First-principles data

Sr-Co-Ir-In compound Sr2CoIrIn4 (Amm2, #38) by HSE06 hybrid DFT => mean density of states in a window of roughly ±0.4 eV centred on EF 0.507 states/eV per atom, frequency of the highest optical mode at Γ in the computed cell 172.7 cm-1, SrIrIn2–SrCoIn2 mixing energy (Cmcm endmembers as reference) 5.784 meV/atom
Cr2GaC (C2/m) by r2SCAN meta-GGA => mean density of states in a window of roughly ±0.4 eV centred on EF 0.677 states/eV per atom, spin polarization ratio near the Fermi energy 49.13 %, highest spin moment of any atom 2.043 μB
Pd10ZnCd (C2/m) by r²SCAN+SOC => mean density of states in a window of roughly ±0.4 eV centred on EF 1.092 states/eV per atom
vanadium tantalum niobium carbide V3Ta2NbC6 (P-3m1, #164) by mBEEF => mean density of states in a window of roughly ±0.4 eV centred on EF 0.425 states/eV per atom
Cd5Sn3Se8 (R-3m), +3% biaxial strain in the (0001) plane by DFT (PBEsol) => mean density of states in a window of roughly ±0.4 eV centred on EF 0.153 states/eV per atom, strain energy 11.28 meV/atom, avg. in-plane stress (+ = tension) 2.506 GPa
Zr2MoHf3C2N4 (Amm2, #38) by DFT-LDA => mean density of states in a window of roughly ±0.4 eV centred on EF 0.383 states/eV per atom, highest spin moment of any atom 0.276 μB
Ti-Ag compound TiAg3 (I4/mmm, #139) by DFT (PBEsol) => mean density of states in a window of roughly ±0.4 eV centred on EF 0.820 states/eV per atom, spin polarization ratio near the Fermi energy 9.55 %, frequency of the highest optical mode at Γ in the computed cell 214.6 cm-1, highest spin moment of any atom 0.361 μB
barium platinum gold arsenide Ba3PtAu2As3 (R32, #155) by HSE12 => mean density of states in a window of roughly ±0.4 eV centred on EF 0.162 states/eV per atom, arithmetic mean of the Voigt and Reuss shear moduli 32.39 GPa, aggregate Young's modulus Y (VRH) 82.71 GPa, frequency of the highest optical mode at Γ in the computed cell 204.8 cm-1, BaAuAs–BaPtAs mixing energy (P-6m2 endmembers as reference) -7.314 meV/atom, polycrystalline Poisson's ratio ν (Hill average) 0.277
BaSi (Pnma) by WC => mean density of states in a window of roughly ±0.4 eV centred on EF 0.483 states/eV per atom
CuGeAs2 (I-42d, #122) by optPBE-vdW => mean density of states in a window of roughly ±0.4 eV centred on EF 0.457 states/eV per atom
La-Au-Zn-Ag compound La4Au2Zn3Ag3 (Fmm2, #42) by DFT (PBEsol) => mean density of states in a window of roughly ±0.4 eV centred on EF 0.721 states/eV per atom
Ta-V compound TaV (P4/mmm, #123), 3/3 SL by LDA+SOC => mean density of states in a window of roughly ±0.4 eV centred on EF 1.466 states/eV per atom
Hf-Al compound Hf2Al (I4/mcm, #140) by DFT (PBEsol) => mean density of states in a window of roughly ±0.4 eV centred on EF 1.084 states/eV per atom, frequency of the highest optical mode at Γ in the computed cell 416.7 cm-1
Ca2RuRhN2 (Pmmm) by DFT (PBEsol) => mean density of states in a window of roughly ±0.4 eV centred on EF 0.470 states/eV per atom, frequency of the highest optical mode at Γ in the computed cell 849.8 cm-1
Co4NiPtGa6 (I4/mmm), at 5 GPa by DFT-LDA => mean density of states in a window of roughly ±0.4 eV centred on EF 0.450 states/eV per atom
AuRb2Br3Cl (Amm2, #38) by N12 => mean density of states in a window of roughly ±0.4 eV centred on EF 0.347 states/eV per atom
AlCu (Cmmm) by WC => mean density of states in a window of roughly ±0.4 eV centred on EF 0.289 states/eV per atom
IrCo2Al3 (P4/mmm) by PBEsol+SOC => mean density of states in a window of roughly ±0.4 eV centred on EF 0.401 states/eV per atom, highest spin moment of any atom 0.176 μB, maximum absolute site-resolved orbital moment m_orb 0.009 μB
AgCuGe4P6 (Cm, #8) by AM05 => mean density of states in a window of roughly ±0.4 eV centred on EF 0.137 states/eV per atom
HfSbBi (P4/nmm, #129) by optB88-vdW => mean density of states in a window of roughly ±0.4 eV centred on EF 0.379 states/eV per atom
Mg2TaO3 (P-3m1) by DFT (PBEsol) => mean density of states in a window of roughly ±0.4 eV centred on EF 0.137 states/eV per atom, arithmetic mean of the Voigt and Reuss shear moduli 118.0 GPa, aggregate Young's modulus Y (VRH) 296.9 GPa, frequency of the highest optical mode at Γ in the computed cell 658.8 cm-1, polycrystalline Poisson's ratio ν (Hill average) 0.258, longitudinal wave velocity of the polycrystalline aggregate 6.747 km/s
Cu3FeSi6N6 (P-31m, #162) by PBEsol+SOC => mean density of states in a window of roughly ±0.4 eV centred on EF 0.692 states/eV per atom
Ta-Nb compound TaNb2 (Fd-3m, #227) by r²SCAN-L => mean density of states in a window of roughly ±0.4 eV centred on EF 0.970 states/eV per atom
ZrTiNbPd (Cmm2) by r²SCAN+rVV10 => mean density of states in a window of roughly ±0.4 eV centred on EF 0.903 states/eV per atom